1. ZrHf<sub>2</sub>N<sub>4</sub> [I-42d]: derived from our DFT code (r2SCAN) and from the RPA on formation and cohesion (on r2SCAN's orbitals) absolute deviation of the functional's formation energy E<sub>f</sub> from the RPA value 0.113 eV per atom
2. Ga<sub>2</sub>MgLi<sub>6</sub> [R-3m]: derived from VASP (r2SCAN) and from the RPA on formation and cohesion (on r2SCAN's orbitals) absolute deviation of the functional's formation energy E<sub>f</sub> from the RPA value 0.012 eV per atom
3. Au<sub>3</sub>Pd<sub>2</sub> [Cmcm]: derived from our DFT code (r2SCAN) and from the RPA on formation and cohesion (on r2SCAN's orbitals) absolute deviation of the functional's formation energy E<sub>f</sub> from the RPA value 0.006 eV per atom
4. Hf<sub>2</sub>O [Pnnm]: derived from our DFT code (r2SCAN) and from the RPA on formation and cohesion (on r2SCAN's orbitals) absolute deviation of the functional's formation energy E<sub>f</sub> from the RPA value 0.052 eV per atom
5. HfZr2Se6 [P-3m1]: derived from our DFT code (r2SCAN) and from the RPA on formation and cohesion (on r2SCAN's orbitals) absolute deviation of the functional's formation energy E<sub>f</sub> from the RPA value 0.079 eV per atom
6. TaTiC<sub>2</sub> [R-3m]: derived from VASP (r2SCAN) and from the RPA on formation and cohesion (on r2SCAN's orbitals) absolute deviation of the functional's formation energy E<sub>f</sub> from the RPA value 0.013 eV per atom
7. AlMoHf [Amm2]: derived from VASP (r2SCAN) and from the RPA on formation and cohesion (on r2SCAN's orbitals) absolute deviation of the functional's formation energy E<sub>f</sub> from the RPA value 0.057 eV per atom
8. Al<sub>3</sub>Hf<sub>2</sub> [Fdd2]: derived from VASP (r2SCAN) and from the RPA on formation and cohesion (on r2SCAN's orbitals) absolute deviation of the functional's formation energy E<sub>f</sub> from the RPA value 0.074 eV per atom
9. NbBiO<sub>4</sub> [Pnna]: derived from our DFT code (r2SCAN) and from the RPA on formation and cohesion (on r2SCAN's orbitals) absolute deviation of the functional's formation energy E<sub>f</sub> from the RPA value 0.074 eV per atom